Simulation summary

Crystal  Space group  Theory  Average volume per atom [Å^3/atom]
cubic TaMo  #227  PET-OMat-S (machine-learned potential)  16.9